Computed values

hexagonal ZrNi7 (P-6m2), in the unit cell of NbNi7
functional: PET-OMat-S (machine-learned potential)
elastic stiffness constant C44: 58.83 GPa
ν_VRH: 0.352
polycrystalline longitudinal elastic wave velocity vl: 5.740 km s⁻¹
S-wave velocity of the polycrystalline material: 2.745 km s⁻¹
Debye temperature from elastic constants: 406.0 K

trigonal Sn5Ge10Pb (P3m1)
functional: r²SCAN
cell volume per atom: 28 Å3/atom

BaSrNb4O12 (P2/m), +1.2% biaxial strain in the (100) plane
functional: HSE
calculated bandgap: 4.0 eV
measured: unstrained Ba0.5Sr0.5Nb2O6 (alloy, P4bm): optical gap = 3.4 eV (indirect, with tail to 2.6 eV, photoelectrolysis quantum efficiency)

Cr3Ir (Pm-3n)
functional: GGA-PBEsol
electronic DOS in a window of about ±0.2 eV centered on the Fermi energy: 1.474 states/eV per atom